Within G0W0@r2SCAN, C49 hafnium disilicide is found to have a G0W0 band narrowing at the Fermi level (r2SCAN starting point) of 1 %, an occupied quasiparticle bandwidth from one-shot GW on r2SCAN of 13.23 eV and a G0W0 quasiparticle weight at the Fermi level (r2SCAN starting point) of 0.743.
cubic Cs2BiHgBr6 [Fm-3m, no. 225] was studied in G0W0@r2SCAN, where its G0W0 band narrowing at the Fermi level (r2SCAN starting point) equals -2 %, its occupied quasiparticle bandwidth from one-shot GW on r2SCAN equals 0.90 eV and its G0W0 quasiparticle weight at the Fermi level (r2SCAN starting point) equals 0.653.
triclinic Li4Nb3TeO12 [P1, no. 1] was studied in G0W0@r2SCAN, where its G0W0 band narrowing at the Fermi level (r2SCAN starting point) equals -6 %, its occupied quasiparticle bandwidth from one-shot GW on r2SCAN equals 0.76 eV and its G0W0 quasiparticle weight at the Fermi level (r2SCAN starting point) equals 0.568.
Within G0W0@r2SCAN, trigonal LiHf3Se6 [P-3m1, no. 164] is found to have a G0W0 band narrowing at the Fermi level (r2SCAN starting point) of -10 %, an occupied quasiparticle bandwidth from one-shot GW on r2SCAN of 0.53 eV and a G0W0 quasiparticle weight at the Fermi level (r2SCAN starting point) of 0.675.
Within G0W0@r2SCAN, hexagonal HfMoP [P-62m, no. 189] is found to have a G0W0 band narrowing at the Fermi level (r2SCAN starting point) of 2 %, an occupied quasiparticle bandwidth from one-shot GW on r2SCAN of 7.08 eV and a G0W0 quasiparticle weight at the Fermi level (r2SCAN starting point) of 0.715.
cubic perovskite BaNbO3 [Pm-3m] was studied in G0W0@r2SCAN, where its G0W0 band narrowing at the Fermi level (r2SCAN starting point) equals 9 %, its occupied quasiparticle bandwidth from one-shot GW on r2SCAN equals 1.01 eV and its G0W0 quasiparticle weight at the Fermi level (r2SCAN starting point) equals 0.64.
Within G0W0@r2SCAN, monoclinic Tl2Sb3Te6 [C2/m, no. 12] is found to have a G0W0 band narrowing at the Fermi level (r2SCAN starting point) of 0.00 %, an occupied quasiparticle bandwidth from one-shot GW on r2SCAN of 6.23 eV and a G0W0 quasiparticle weight at the Fermi level (r2SCAN starting point) of 0.715.
Within G0W0@r2SCAN, MgZn2-type HfAl2 is found to have a G0W0 band narrowing at the Fermi level (r2SCAN starting point) of 3 %, an occupied quasiparticle bandwidth from one-shot GW on r2SCAN of 10.82 eV and a G0W0 quasiparticle weight at the Fermi level (r2SCAN starting point) of 0.724.
Within G0W0@r2SCAN, hexagonal BaTaS3 [P6_3/mmc, no. 194] is found to have a G0W0 band narrowing at the Fermi level (r2SCAN starting point) of -4 %, an occupied quasiparticle bandwidth from one-shot GW on r2SCAN of 7.57 eV and a G0W0 quasiparticle weight at the Fermi level (r2SCAN starting point) of 0.639.
Within G0W0@r2SCAN, rhombohedral RbCd4As3 [R-3m, no. 166] is found to have a G0W0 band narrowing at the Fermi level (r2SCAN starting point) of -14 %, an occupied quasiparticle bandwidth from one-shot GW on r2SCAN of 5.62 eV and a G0W0 quasiparticle weight at the Fermi level (r2SCAN starting point) of 0.717.
Within G0W0@r2SCAN, monoclinic Nb3SeS3 [P2_1/m, no. 11] is found to have a G0W0 band narrowing at the Fermi level (r2SCAN starting point) of -1 %, an occupied quasiparticle bandwidth from one-shot GW on r2SCAN of 7.69 eV and a G0W0 quasiparticle weight at the Fermi level (r2SCAN starting point) of 0.677.
hexagonal Nb3S4 [P6_3/m, no. 176] was studied in G0W0@r2SCAN, where its G0W0 band narrowing at the Fermi level (r2SCAN starting point) equals -2 %, its occupied quasiparticle bandwidth from one-shot GW on r2SCAN equals 7.66 eV and its G0W0 quasiparticle weight at the Fermi level (r2SCAN starting point) equals 0.671.
cubic ZnSe (zinc selenide) [Fm-3m, no. 225] was studied in G0W0@r2SCAN, where its G0W0 band narrowing at the Fermi level (r2SCAN starting point) equals -13 %, its occupied quasiparticle bandwidth from one-shot GW on r2SCAN equals 6.23 eV and its G0W0 quasiparticle weight at the Fermi level (r2SCAN starting point) equals 0.696.
tetragonal RbNb4O5F [P4/mmm, no. 123] was studied in G0W0@r2SCAN, where its G0W0 band narrowing at the Fermi level (r2SCAN starting point) equals -2 %, its occupied quasiparticle bandwidth from one-shot GW on r2SCAN equals 8.85 eV and its G0W0 quasiparticle weight at the Fermi level (r2SCAN starting point) equals 0.636.
Within G0W0@r2SCAN, tetragonal NaBaNb2O6 [P4/mmm, no. 123] is found to have a G0W0 band narrowing at the Fermi level (r2SCAN starting point) of 8 %, an occupied quasiparticle bandwidth from one-shot GW on r2SCAN of 0.63 eV and a G0W0 quasiparticle weight at the Fermi level (r2SCAN starting point) of 0.636.
Within G0W0@r2SCAN, WC-type hafnium monosulfide [P-6m2, no. 187] is found to have a G0W0 band narrowing at the Fermi level (r2SCAN starting point) of -6 %, an occupied quasiparticle bandwidth from one-shot GW on r2SCAN of 3.33 eV and a G0W0 quasiparticle weight at the Fermi level (r2SCAN starting point) of 0.731.
monoclinic Hf2Se3 [Cc, no. 9] was studied in G0W0@r2SCAN, where its G0W0 band narrowing at the Fermi level (r2SCAN starting point) equals -1 %, its occupied quasiparticle bandwidth from one-shot GW on r2SCAN equals 7.58 eV and its G0W0 quasiparticle weight at the Fermi level (r2SCAN starting point) equals 0.692.
BaZnBi2 [I4/mmm] was studied in G0W0@r2SCAN, where its G0W0 band narrowing at the Fermi level (r2SCAN starting point) equals -6 %, its occupied quasiparticle bandwidth from one-shot GW on r2SCAN equals 5.16 eV and its G0W0 quasiparticle weight at the Fermi level (r2SCAN starting point) equals 0.705.
Within G0W0@r2SCAN, tetragonal Li2HgTl [P4/mmm, no. 123] is found to have a G0W0 band narrowing at the Fermi level (r2SCAN starting point) of 0.00 %, an occupied quasiparticle bandwidth from one-shot GW on r2SCAN of 9.34 eV and a G0W0 quasiparticle weight at the Fermi level (r2SCAN starting point) of 0.751.
Within G0W0@r2SCAN, tetragonal Sn4S5 [I4/m, no. 87] is found to have a G0W0 band narrowing at the Fermi level (r2SCAN starting point) of -3 %, an occupied quasiparticle bandwidth from one-shot GW on r2SCAN of 8.53 eV and a G0W0 quasiparticle weight at the Fermi level (r2SCAN starting point) of 0.715.
Sn5SbTe4 [I4/mmm] was studied in G0W0@r2SCAN, where its G0W0 band narrowing at the Fermi level (r2SCAN starting point) equals -4 %, its occupied quasiparticle bandwidth from one-shot GW on r2SCAN equals 8.32 eV and its G0W0 quasiparticle weight at the Fermi level (r2SCAN starting point) equals 0.752.
Within G0W0@r2SCAN, trigonal Ti2NbO6 [P-31m, no. 162] is found to have a G0W0 band narrowing at the Fermi level (r2SCAN starting point) of 13 %, an occupied quasiparticle bandwidth from one-shot GW on r2SCAN of 0.40 eV and a G0W0 quasiparticle weight at the Fermi level (r2SCAN starting point) of 0.543.
Within G0W0@r2SCAN, Ca5Sn3H [I4/mcm] is found to have a G0W0 band narrowing at the Fermi level (r2SCAN starting point) of -10 %, an occupied quasiparticle bandwidth from one-shot GW on r2SCAN of 3.13 eV and a G0W0 quasiparticle weight at the Fermi level (r2SCAN starting point) of 0.655.
tetragonal Li2HgBi [I4/mmm, no. 139] was studied in G0W0@r2SCAN, where its G0W0 band narrowing at the Fermi level (r2SCAN starting point) equals 0.00 %, its occupied quasiparticle bandwidth from one-shot GW on r2SCAN equals 6.22 eV and its G0W0 quasiparticle weight at the Fermi level (r2SCAN starting point) equals 0.743.